First-principles data

Task: estimate the DFT (PBE) result for LaAgZn in P-6m2, No. 187.
Answer: cell volume per atom 23.9 Å³ per atom

Task: estimate the r2SCAN meta-GGA result for PbHgSeTe in R3m (at 1 GPa).
Answer: cell volume per atom 28.4 Å³ per atom